First-principles data

AuAg2Sb3 in Fmm2 by MACE-MPA-0 (machine-learned potential) -> volume 23 Å³ per atom